m-HfO2, S_O, S = 1/2 center of charge -1 and roughly C1 symmetry, on the O site coordinated by 3 Hf at 2.08 Å on average by PBEsol on HSE06 geometries → sum of Hf atomic spin populations 0.65 electrons, sum of O atomic spin populations 0.34 electrons, sum of S atomic spin populations 0.01 electrons